57R-SiC: calculated and measured properties

Lattice constant c: calculated: DFT-PBE 144.2 Å; DFT-PBEsol 143.6 Å | expt.: 128.17 Å (51R); 129 Å (51R); 128.18 Å (51R); 128.437 Å (51R(2))
Lattice constant a: calculated: DFT-PBEsol 3.081 Å; DFT-PBE 3.095 Å | expt.: 3.08 Å (51R); 3.073 Å (51R); 3.078 Å (57R, single crystal); 3.079 Å (51R(2), hexagonal axes)